Simulation summary

r²SCAN-D4//ωB97X-D3(BJ) gives gaseous NbCl3 (name: niobium trichloride) (remark: not checked against measurements) a vertical ionization potential of 8.05 eV, an adiabatic ionization energy of 7.86 eV, a VEA of 1.73 eV, an adiabatic EA of 2.02 eV and a vertical detachment energy of the anion of 2.31 eV.
B2GP-PLYP-D3(BJ)//ωB97X-D3(BJ) gives gaseous HC3N (name: cyanoacetylene) a vertical ionization potential of 11.78 eV, an adiabatic ionization energy of 11.58 eV and an adiabatic EA of 0.09 eV.
ωB97M-V//ωB97X-D3(BJ) predicts that gaseous ReO3Me (name: methyltrioxorhenium) has a vertical ionization potential of 11.94 eV.
r²SCAN-D4//ωB97X-D3(BJ) predicts that gaseous BH3(py) (name: trihydrido(pyridine)boron) (remark: not checked against measurements) has a vertical ionization potential of 9.32 eV, an adiabatic ionization energy of 8.23 eV, a VEA of 0.26 eV, an adiabatic EA of 0.61 eV and a vertical detachment energy of the anion of 0.65 eV.
r²SCAN-D4//ωB97X-D3(BJ) gives gaseous InH(OMe)2 (name: hydridodimethoxoindium) (remark: not checked against measurements) a vertical ionization potential of 8.85 eV, an adiabatic ionisation energy to the rearranged cation of 8.09 eV, an adiabatic EA of 1.15 eV and a vertical detachment energy of the anion of 1.97 eV.
PBE0-D3(BJ)//ωB97X-D3(BJ) gives gaseous Rh(SiH3)(CO) (name: carbonyl(silyl)rhodium) (remark: not checked against measurements) a vertical ionization potential of 8.12 eV, an adiabatic ionization energy of 7.78 eV, a VEA of 0.71 eV, an adiabatic EA of 1.37 eV and a vertical detachment energy of the anion of 2.62 eV.
CCSD(T)//ωB97X-D3(BJ) gives gaseous WF2Cl (name: chlorodifluorotungsten) (remark: not checked against measurements) a vertical ionization potential of 8.78 eV, a VEA of 1.35 eV, an adiabatic EA of 1.40 eV and a vertical detachment energy of the anion of 1.47 eV.
r²SCAN-D4//ωB97X-D3(BJ) gives gaseous ZrCl4(NH3) (name: amminetetrachlorozirconium) (remark: not checked against measurements) a vertical ionization potential of 10.40 eV, an adiabatic ionization energy of 9.78 eV, a VEA of 0.65 eV, an adiabatic EA of 1.13 eV and a vertical detachment energy of the anion of 1.56 eV.